Calculated properties

| crystal | space group | case | functional | remark | result |
|---|---|---|---|---|---|
| polar orthorhombic O2Zr | - | Pt-on-Zr substitution (Pt_Zr) | DD-RSH-CAM | spin-orbit coupling matters here, and is left out; less sure for a partly filled d or f shell; the carriers may be the host's own; a charge may not be stable | double donor level (1+/2+) above Ev 1.04 eV; double donor level (1+/2+) below Ec 5.43 eV |
| Si | - | Au-Te pair (Au_Si–Te_Si), M_tot = 2 μ_B at q = +1, M_tot = 1 μ_B at q = 0 | r²SCAN | the spin is unsure; this method missed its lab check | donor level (0/1+) above Ev 0.29 eV; donor ionization energy (0/1+) 0.48 eV |
| non-crystalline In–Ga–Zn oxide with [In]:[Ga]:[Zn] = 3:1:2 | - | O atom (bonded to 2 In, 1 Ga and 1 Zn at 1.82 to 2.29 Å), pristine, quenched model 6 | LAK on r²SCAN geometries | such values missed their lab check; a learned potential made the glass | ¹⁷O NMR quadrupolar coupling parameter C_Q 3.33 MHz |
| clean (0001) face of Al2O3 in the alpha phase | - | surface O atom (bonded to 5 Al; 2.2 Å below the adsorbate-free surface's top heavy atom; one of 2 alike) beside reacted SiH2 (split into Si (on O) and 2 × H (on Al)), adsorbed at an areal density of 0.73/nm² | r²SCAN on r²SCAN+rVV10 geometries | other products may be lower | Bader charge on O in the ground state -1.70 e; atoms-in-molecules (AIM) charge on O with the core vacancy present and its charge counted -0.99 e; full span of initial-state O 1s XPS shifts within the set of like atoms (highest − lowest) 0.20 eV |
| interstitial C at the metastable form of the coincidence interface of Al-terminated θ-CuAl2(001) with N-terminated WC-type TaN(0001) | - | solute coverage 1 atom per 1.08 nm², 3:15 coincidence cell, 15° rotation, TaN strained 0.1% and -3.7% | r²SCAN | this method missed its lab check; an idealized interface, with no sites tried inside the TaN; the clean interface may be only metastable; a lower structure may exist; the fracture surfaces are metastable; a lower, rearranged form isn't counted; the conductor would break within itself first | change in ideal work of separation per segregant atom, Rice-Wang thermodynamic model, segregant on the CuAl2 fracture surface (negative if embrittling) -0.23 eV; shift in the work of separation per unit interface area due to segregation, for cleavage leaving the solute on CuAl2 -0.03 J/m² |
| ligand dissociation step on Al-terminated gamma-TiAl(110) (Al(CH3CH(CH2)CH3)Br2* → AlBr2* + CH3CH(CH2)CH3*) | - | - | harmonic transition-state theory on rev-vdW-DF2 | this method missed its lab check on barriers; the saddle has no imaginary mode on a rigid slab | decadic logarithm of the forward rate coefficient in s⁻¹ at 200 °C 8.7; decadic logarithm of the forward rate coefficient in s⁻¹ at 300 °C 9.3; decadic logarithm of the forward rate coefficient in s⁻¹ at 400 °C 9.7; log10 of the reverse reaction rate per site in s⁻¹ at unit coverages and 300 °C 11.2; common logarithm of the reaction probability per molecule striking the surface from the gas at 300 °C 0.0 |
| Hf0.5Zr0.5O2:Ge (polar orthorhombic, Pca2_1) with Ge on 6.25% of cation sites and 1.56% of O sites vacant, the vacancies uncompensated | - | no applied stress, Hf15Zr15Ge2O63 quasirandom supercell (one configuration), homogeneous reversal via polar-spacer layer interchange | r²SCAN+rVV10 | another path to the same state is lower | transition-state cell volume normalised by the number of cation sites 35.75 Å³; calculated Eg (at the transition state) 3.01 eV |
| OZn | - | H-on-O substitution (H_O), [defect] = 1×10²⁰ cm⁻³, q = +1, ignoring scattering from mobile carriers | HSE06 (partly with r²SCAN force constants) + T-matrix and Boltzmann transport | the same calculation in r2SCAN missed its lab check on dopants that give free carriers; the defect's scattering is probably a little low; rough, as an atom is too loosely held to be harmonic | mean phonon-defect scattering rate at 1.5 THz (force-constant perturbation only) 14 ns⁻¹; mean phonon-defect scattering rate at 2 THz (force-constant perturbation only) 110 ns⁻¹; mean phonon-defect scattering rate at 3 THz (force-constant perturbation only) 34 ns⁻¹; mean phonon-defect scattering rate at 4 THz (force-constant perturbation only) 54 ns⁻¹ |
| zinc-blende AlP | F-43m | Zr-on-Al substitution (Zr_Al), Δμi = 0 for all elements, relative to the elemental phases | HSE | a hybrid suits this metal reservoir poorly; not checked against measurements | midgap formation energy 0.58 eV; favoured charge state with the Fermi energy at the middle of the band gap 1 e; formation energy at the VBM for charge state +1 -0.56 eV; formation energy at the VBM for charge state 0 1.27 eV |
| hcp Co | P63/mmc | C_i migration, path: the lowest for long-range travel within one plane | GGA-PBEsol | the same calculation in RPBE missed its lab check | activation volume for migration (positive when the barrier increases with pressure) 1.5 Å³; rate of change of the diffusion barrier with equibiaxial tensile strain in the (001) plane 49 meV/%; lowest (signed) strain coefficient of the migration energy among orientations, under uniaxial tension along [100] -19 meV/%; largest (most positive) strain coefficient of the migration energy among orientations, under uniaxial tension along [100] 31 meV/% |
| a-TiO2 with an OH site density of 4.1 sites/nm² | - | reaction O-H* + Ru(EtCp)2 → O-Ru(EtCp)* + EtCpH (Ru(EtCp)2 = bis(ethylcyclopentadienyl)ruthenium) at a full inhibitor layer of 3-hexyne (bound by hexyne + H* → C6H11*; 2.7 per nm²), lateral cell area: 1.46 nm² | rev-vdW-DF2//r²SCAN+rVV10 | not checked against measurements; one patch of a glass that a learned potential made; the separated products may be too high | overall reaction energy, separated reactants to separated products 2.20 eV |
| Mo(110)/a-SiO2/Mo(110) stack with 1.8 extra O atoms per nm² | - | O atom (bonded to 1 Si at 1.60 Å and 1 Mo at 1.95 Å with an angle of 151°; 2.0 Å into the amorphous SiO2 from the electrode's outer plane) in a stack | PBEsol ΔSCF on r²SCAN geometries | atoms' shifts narrowly missed their lab check; one small model of the interface; the stack has a lower, rebuilt form; the shift's zero is unsure by a few tenths of an eV | O 1s binding energy shift relative to the average in amorphous SiO2 at 3 to 5.5 Å from the metal -1.81 eV; initial-state O 1s CLS relative to the average line 3 to 5.5 Å into the amorphous SiO2 from the metal -0.30 eV; final-state screening component of the O 1s XPS shift relative to the mean line 3–5.5 Å into the amorphous SiO2 from the metal -1.51 eV |